Computed values

[vdW-DF2] MgCdS2 [I41/amd]: formation energy from the elements = -1.12 eV/atom
[r²SCAN] In3PAsBi [Imm2]: formation energy from the elements = -0.22 eV/atom
[OFR2] Na2HOBr [P2_1/m]: formation energy from the elements = -1.51 eV/atom
[HSE] ordered RuGa0.5Al0.5 [P4/mmm] (remark: doubtful: it includes the strain energy of another functional's geometry): formation energy from the elements = -0.63 eV/atom
[HSE] VTi2Si2Ge [Cmmm] (remark: doubtful: it includes the strain energy of another functional's geometry): formation energy from the elements = -0.47 eV/atom
[SCAN] Y2Ti2GeSi [P4mm]: formation energy from the elements = -0.75 eV/atom
[HSE] Ca2FeO3 [Immm] (remark: doubtful): formation energy from the elements = -2.48 eV/atom
[GGA-PBEsol] SrTiPt2Al [I-4m2]: formation energy from the elements = -0.85 eV/atom
[HSE] Pb3Ge2Si [P3m1] (remark: doubtful: it includes the strain energy of another functional's geometry): formation energy from the elements = 0.33 eV/atom
[PBEsol+D3(BJ)] Ga2ZnSTeSe2 [P1]: formation energy from the elements = -0.55 eV/atom
[LDA] YGe2TaO8 [I-4m2]: formation energy from the elements = -2.74 eV/atom
[rVV10] Nb2OSe3 [P3m1]: formation energy from the elements = -1.11 eV/atom